First-principles data

V6CoGa (No. 200), spin-orbit: if heavy / r2SCAN with the coupling to phonons / Sommerfeld coefficient γ in r2SCAN, with any correction for spin-orbit coupling 53.45 mJ/(mol K²)
TlTbTe2 (No. 166) / r2SCAN+rVV10 / density 7.48 g/cm³ / energy above competing phases -54 meV/atom; vs experimental value: density = 7.31 g/cm³ (α-NaFeO2 type, X-ray density)
GeTe2 (P-3m1) / DFT-PBEsol / magnetic moment 0.00 μB per atom
NbO(PO4) (niobium oxyphosphate) (No. 9) / DFT (r2SCAN) / hydrostatic piezoelectric coefficient 9.2 pC/N / largest piezoelectric shear coefficient 20.4 pC/N / largest coupling of a shear thickness vibration 17.4 %
BaZnOSe (No. 160) / Meep, on r2SCAN with the gap of HSE06 / wire-grid extinction ratio at 193 nm 37.0 dB / wire-grid transmittance at 193 nm 24 %
MgGe2B12 (No. 74) / r2SCAN+rVV10 / formation energy -0.01 eV per atom
La2BiSb (No. 123), temperature: 300 / Boltzmann equation in PET-MAD, on a structure that the potential relaxed and DFT didn't / mean lattice thermal conductivity at 300 K by the Boltzmann equation in a learned potential 7.22 W/(m K) / lattice thermal conductivity in its best direction at 300 K by the Boltzmann equation in a learned potential 7.61 W/(m K) / lattice thermal conductivity in its worst direction at 300 K by the Boltzmann equation in a learned potential 6.46 W/(m K) / ratio of the best direction's lattice thermal conductivity to the worst's at 300 K by the Boltzmann equation in a learned potential 1.18 / mean lattice thermal conductivity with one isotope of each element at 300 K by the Boltzmann equation in a learned potential 7.23 W/(m K) / mean width of the phonons, as a share of their frequency, at 300 K by the Boltzmann equation in a learned potential 1.04 %
HgGa2 (P-3m1), (01-11) surface / r2SCAN+rVV10 / work function 4.17 eV
Ca2Mg2(CN2)N2 (No. 166) / hybrid DFT (HSE06) / electronic permittivity 4.10 / lowest optical vibration at Γ 96 cm⁻¹ / highest vibration at Γ, with the longitudinal shift 2285 cm⁻¹
Bi7Pt10O24 (No. 1) / DFT-PBEsol / volume 13.0 Å³ per atom
K7GaSbP (No. 12) / DFT (r2SCAN) / formation energy -0.33 eV per atom
Pd2Al (No. 225) / DFT-PBEsol / density 8.40 g/cm³ / energy above competing phases 192 meV/atom / states at Fermi level 0.19 per eV per atom; vs experimental value: Pd2Al (Pnma): density = 9.339 g/cm³ (X-ray)